Simulation summary

| Formula | Space group | Case | Functional | Remark | Ionization potential [eV] |
|---|---|---|---|---|---|
| orthorhombic In₃PAs₂ (100) surface | Imm2 | film thickness 4.3 Å | DFT-r2SCAN | - | 5.42 |
| GaB2P3 | Imm2 | (100) surface, 10.1 Å film | N12 | - | 5.21 |
| trigonal Li₂TeCl₆ | P3̄1m | sheet, 2 monolayers | HSE06+D3 | - | 7.77 |
| K2Pb2AsSb | P3m1 | (11-20) surface, 6.6 Å film | DFT-r2SCAN | - | 3.52 |
| trigonal AlGeO₃ (112̄0) surface | P3̄1m | film thickness 7.3 Å | r2SCAN+D3(BJ)-ATM | - | 7.55 |
| rhombohedral HfZr₂S₃Se₃ | R3 | sheet, 3 monolayers | HISS+SOC | doubtful | 6.65 |
| InAsO4 | I41/amd | (110) surface, 9.7 Å film | DFT-PBEsol | - | 7.94 |
| MnGa2O4 | C2/m | (010) surface, 4.5 Å film | DFT-r2SCAN | not the ground state | 4.34 |
| monoclinic ordered Cd₀.₂Zn₀.₈Se₀.₄Te₀.₆ (010) surface | Cm | film thickness 6.3 Å | DFT-r2SCAN | - | 5.64 |
| Sb4STe5 | Cm | sheet, 2 layers | HSE06+D3 | doubtful | 4.71 |
| Mn₂CoO₆ | - | sheet | DFT-r2SCAN | - | 8.45 |
| monoclinic ordered Cd₀.₇₅Zn₀.₂₅S₀.₇₅Te₀.₂₅ (010) surface | Cm | film thickness 4.1 Å | DFT-HSE06 | - | 6.54 |
| tetragonal ordered In₀.₆Al₀.₄As₀.₂Sb₀.₈ (100) surface | I4̄m2 | film thickness 4.5 Å | WC | - | 4.68 |
| Zn4S3Te | R3m | (11-20) surface, 5.9 Å film | DFT-PBEsol | - | 5.65 |
| tetragonal B₃N₂P (100) surface | I4̄m2 | film thickness 8.3 Å | rev-vdW-DF2 | - | 4.82 |
| cubic BaMgGe (110) surface | P2₁3 | film thickness 15.3 Å | mBEEF | - | 2.62 |
| orthorhombic Rb₃TaSe₂Po₂ (110) surface | Fmm2 | film thickness 17.0 Å | DFT (LDA) | - | 4.83 |
| monoclinic Sn₂PtS₆ | C2/m | sheet, number of layers: 1 | r2SCAN+D3(BJ)+SOC | - | 6.63 |
| LaZnPO | P4/nmm | (100) surface, 8.0 Å film | DFT-PBEsol | - | 3.94 |
| monoclinic ordered Sn₀.₅Ge₀.₂₅Si₀.₂₅ (010) surface | Pm | d_slab = 6.4 Å, hydrogen termination | DFT (LDA) | - | 4.98 |
| KAg2PSe4 | I-42m | (100) surface, 13.7 Å film | MS0 | - | 4.72 |
| rhombohedral K₄CdBi₂ (112̄0) surface | R3̄m | film thickness 6.1 Å | N12-SX | - | 2.54 |
| monoclinic ordered In₀.₄Ga₀.₂Al₀.₄As (100) surface | C2 | film thickness 18.5 Å | DFT (LDA) | - | 4.83 |
| rhombohedral LaAgSeTe (112̄0) surface | R3̄m | film thickness 7.1 Å | DFT-HSE06 | - | 4.91 |
| tetragonal Ba₂CrO₃F (100) surface | P4/nmm | film thickness 7.9 Å | DFT-PBEsol | - | 1.71 |
| InPbClI2 | Cmcm | sheet, 3 layers | DFT (LDA) | - | 5.60 |
| ScBi2S4Cl | C2/m | (010) surface, 9.8 Å film | r2SCAN+D3(BJ)-ATM | - | 5.97 |
| tetragonal Rb₂NiBr₅ (100) surface | I4mm | film thickness 11.1 Å | DFT-r2SCAN | - | 6.45 |
| cubic BAs (110) surface | - | film thickness 16.9 Å | LAK | - | 5.35 |
| W2SeTe3 | Cm | sheet, 1 layer | HSEsol | doubtful | 5.01 |
| Sr2BiI | - | (11-20) film, about 10 Å thick (on the ordered crystal's own axes), with Sb for the outermost Bi | HSE03 | - | 3.86 |
| monoclinic In₃Al₂NP₄ (010) surface | Cm | film thickness 3.9 Å | HSE12+SOC | - | 6.41 |